Calculated properties

| Compound | Symmetry | System | Functional | Remark | Result |
|---|---|---|---|---|---|
| MoTa₃ | Fm3̄m, #225 | neutral Ta-on-Mo antisite defect, cell size N_atoms = 32 | DFT (PBEsol) | - | density of states within about 0.4 eV of the Fermi energy 1.089 states/eV per atom |
| HfTaNbWSi2 | Cm | - | SCAN+rVV10 | - | density of states within about 0.4 eV of the Fermi energy 0.583 states/eV per atom; HfTa₂WSi₂–HfNb₂WSi₂ mixing energy (Fmm2 endmembers as reference) -1.095 meV per atom |
| MoTa₅N₆ | P31m, #157 | neutral H at an interstitial site, cell size N_atoms = 36 | DFT (PBEsol) | - | density of states within about 0.4 eV of the Fermi energy 0.359 states/eV per atom |
| TaNb2CN2 | P-6m2 | Zr substituting for Nb (next to 3 C and 3 N), 1 in 16 | r2SCAN meta-GGA | - | density of states within about 0.4 eV of the Fermi energy 0.330 states/eV per atom |
| LaRh2P2 | P4/nmm | neutral Rh vacancy (5-fold site), 40-atom cell | TASK | - | density of states within about 0.4 eV of the Fermi energy 0.506 states/eV per atom |
| Pt₂ScLaGe₂ | C2/m, #12 | - | SOGGA11 | - | density of states within about 0.4 eV of the Fermi energy 0.405 states/eV per atom |
| NiSc₅Mg₄ | P4/mmm, #123 | - | r2SCAN meta-GGA | - | density of states within about 0.4 eV of the Fermi energy 0.886 states/eV per atom |
| CuAu | Pm3̄m, #221 | Cd substitutional on Au, 1 out of 16 | HSE06 hybrid DFT | - | density of states within about 0.4 eV of the Fermi energy 0.230 states/eV per atom |
| Sn₂PtNi₃La₄ | Cm, #8 | - | r2SCAN meta-GGA | - | density of states within about 0.4 eV of the Fermi energy 0.712 states/eV per atom; La₂Ni₂Sn–La₂Pt₂Sn mixing energy (Cmmm endmembers as reference) -8.150 meV per atom |
| SnLa₈Sb₃Te₄ | R3̄m, #166 | - | DFT (PBEsol) | - | density of states within about 0.4 eV of the Fermi energy 0.426 states/eV per atom |
| Nb12Cu3Pb | Fm-3 | - | optPBE-vdW | - | density of states within about 0.4 eV of the Fermi energy 1.236 states/eV per atom |
| FeTi₃Zr₃Se₂ | P31m, #157 | - | AM05 | - | density of states within about 0.4 eV of the Fermi energy 0.830 states/eV per atom |
| Sc8PTe3S3 | R-3m | neutral N interstitial, 30-atom cell | r2SCAN meta-GGA | - | density of states within about 0.4 eV of the Fermi energy 0.522 states/eV per atom |
| MnAl | Pm-3m | Bi substituting for Mn, 1 in 16 | DFT (PBEsol) | - | density of states within about 0.4 eV of the Fermi energy 0.952 states/eV per atom; spin polarisation near the Fermi level -60.68 %; largest local spin magnetic moment μ_spin 2.672 μ_B |
| Zr2Ni2Sn | P42/mnm | - | SOGGA | - | density of states within about 0.4 eV of the Fermi energy 0.572 states/eV per atom |
| AlCuAu | Ama2, #40 | - | HSE06 hybrid DFT | doubtful | density of states within about 0.4 eV of the Fermi energy 0.212 states/eV per atom |
| Pd₅S₂ | P1̄, #2 | neutral missing S atom, cell size N_atoms = 28 | DFT (PBEsol) | - | density of states within about 0.4 eV of the Fermi energy 0.634 states/eV per atom |
| D024 Pt₃Zr | P6₃/mmc, #194 | Hf substitutional on Zr (site 2 of 2), 1 out of 8 | r2SCAN+D3(BJ)-ATM | - | density of states within about 0.4 eV of the Fermi energy 0.187 states/eV per atom |
| SnAg₂Ca | Pmmn, #59 | Hf substitutional on Ca, 1 out of 8 | DFT (PBEsol) | - | density of states within about 0.4 eV of the Fermi energy 0.279 states/eV per atom |
| Ta₂TiB₄ | Immm, #71 | Nb substitutional on Ta, 1 out of 10 | HSE06 hybrid DFT | - | density of states within about 0.4 eV of the Fermi energy 0.154 states/eV per atom |
| Pb₃InZr₅ | P6₃/mcm, #193 | Hg substitutional on In, 1 out of 4 | SOGGA | - | density of states within about 0.4 eV of the Fermi energy 0.685 states/eV per atom |
| GaNb₂C MAX phase | - | Bi substitutional on Nb, 1 out of 16 | HISS | - | density of states within about 0.4 eV of the Fermi energy 0.311 states/eV per atom |
| PdTeI | P42/mmc | - | HSE06 hybrid DFT | doubtful | density of states within about 0.4 eV of the Fermi energy 0.220 states/eV per atom |
| Y2Ir3GaSi4 | P-4m2 | Cd substituting for Ga, 1 in 4 | DFT-LDA | - | density of states within about 0.4 eV of the Fermi energy 0.475 states/eV per atom |
| WVO₄ | I4₁md, #109 | - | DFT (PBEsol) | - | density of states within about 0.4 eV of the Fermi energy 0.404 states/eV per atom; VO₂–WO₂ mixing energy (P42/mnm endmembers as reference) -47.23 meV per atom |
| Pt₂Ta | Immm, #71 | - | WC | - | density of states within about 0.4 eV of the Fermi energy 0.523 states/eV per atom |
| Ga₄Ni₃RhY₂ | C222, #21 | Pb substitutional on Ga (site 1 of 3), 1 out of 12 | HSE06 hybrid DFT | - | density of states within about 0.4 eV of the Fermi energy 0.443 states/eV per atom |
| RhSn4 | I41/acd | - | SG4 | doubtful | density of states within about 0.4 eV of the Fermi energy 0.386 states/eV per atom |
| C40 TaSi₂ | - | - | DFT-LDA | - | density of states within about 0.4 eV of the Fermi energy 0.294 states/eV per atom |
| HfTiCrSi2 | Cmmm | - | DFT-LDA | - | density of states within about 0.4 eV of the Fermi energy 0.581 states/eV per atom |
| Au₄Ni₃ | I4/mmm, #139 | neutral H at an interstitial site, cell size N_atoms = 35 | r2SCAN meta-GGA | doubtful | density of states within about 0.4 eV of the Fermi energy 0.755 states/eV per atom; spin polarisation near the Fermi level -11.35 %; net spin magnetic moment per cell 3.993 μ_B; largest local spin magnetic moment μ_spin 0.761 μ_B |
| Pt₄YCa₃ | I4/mmm, #139 | - | optB88-vdW | - | density of states within about 0.4 eV of the Fermi energy 0.302 states/eV per atom |